Computed values

Calculations on BaNb2O3(PO4)2 (R-3c) with r²SCAN yield an electron effective mass m* of 3.10 m_0.
Calculations on ThCoGeN (P4/nmm) with HSE yield a calculated band gap of 0.0 eV.